Computed values

compound	space group	case	functional	magnetic moment per atom [μB/atom]
IrCoCuAl	F4̄3m, no. 216	-	HSE06 hybrid DFT	0.4
FeRhNi₂	I4/mmm, no. 139	(100) facet, 5.3 Å thick film	HSE06 hybrid DFT	1.5
Cr₂Fe₅	I4/mmm, no. 139	-	r2SCAN meta-GGA	1.7
MnPdTe₄	C2/m, no. 12	(010) facet, 4.0 Å thick film	HSE06 hybrid DFT	0.8
Rh₂CoRu₅Ni₄	Cm, no. 8	-	SOGGA	0.2
Co₃Ag	Pmmn, no. 59	-	WC	1.3
LaFeSi₂	Cmcm, no. 63	(001) facet, 8.0 Å thick film	HSE06 hybrid DFT	0.6
GdPt2Si2	P4/nmm	(100) surface, 6.3 Å film	HSE06 hybrid DFT	1.5